Na2NiTiO4 (space group Pmma), element: Na; r2SCAN+U; energy above hull (E_hull) of the Na-free host framework: 224 meV per atom